First-principles data

Formula & Symmetry & Method & Result & experiment \\
\hline
VFe2Co & P4/mmm & MACE-MPA-0 (machine-learned potential) & shear modulus (VRH average) 75.28 GPa; isotropic Young's modulus in the Voigt–Reuss–Hill (VRH) scheme 199.5 GPa; elastic tensor component C11 239.9 GPa; elastic tensor component C12 162.1 GPa; elastic tensor component C13 156.9 GPa; elastic tensor component C33 281.3 GPa & - \\
ordered Mg0.5Cd0.5O & Pm & MACE-MPA-0 (machine-learned potential) & shear modulus (VRH average) 29.49 GPa; isotropic Young's modulus in the Voigt–Reuss–Hill (VRH) scheme 80.10 GPa; ω_max(Γ) of the simulation cell 558.5 cm⁻¹; isotropic Poisson ratio (VRH) 0.358; aggregate compressional wave velocity VP 5.264 km s⁻¹; shear sound speed (polycrystalline) 2.473 km s⁻¹ & - \\
InGa5N6 & Cm & PBEsol & shear modulus (VRH average) 93.71 GPa; isotropic Young's modulus in the Voigt–Reuss–Hill (VRH) scheme 238.9 GPa & - \\
Bi2O2Se & I4/mmm & PBE & shear modulus (VRH average) 23.67 GPa; isotropic Young's modulus in the Voigt–Reuss–Hill (VRH) scheme 64.39 GPa; elastic tensor component C11 148.2 GPa; elastic tensor component C12 67.72 GPa; elastic tensor component C13 39.56 GPa; elastic tensor component C33 113.8 GPa & Young's modulus = 59.9 GPa \\